Computed values

## amorphous InGaZnO4 (cooled at 270 K/ps), H atom (of a hydroxyl; nearest O at 0.971 and 2.07 Å; its O has Zn at 2.08 Å (which has 4 O), In at 2.22 Å (6 O), In at 2.25 Å (6 O)) at interstitial H (charge +1; as a hydroxyl; nearest metals In at 2.7 Å, Zn at 2.8 Å, In at 2.8 Å, In at 3.1 Å and In at 3.1 Å)
DFT (r2SCAN) results
remark: such values missed their lab check, which had only other elements; a learned potential made the glass; includes a lasting rearrangement of the glass
quadrupole coupling C_Q of ²H: 0.279 MHz
field-gradient asymmetry η: 0.01